Calculated properties

Al2O3 on cation-terminated In0.5Ga0.5As(001), In atom (bonded to 2 O at 2.14 to 2.21 Å and 2 As at 2.57 to 2.61 Å; 3.1 Å from the defect's centre; 0.6 Å into the In0.5Ga0.5As from the interface) at an O vacancy (charge 0; at the interface) in a stack; HSE06 hybrid DFT (remark: one small model of the interface; the alloy is an ordered stand-in; includes a wider rearrangement of the stack; its carriers may lie in a trap of the stack's own; atoms move off their sites); ground-state In partial charge from intrinsic atomic orbitals: 0.75 e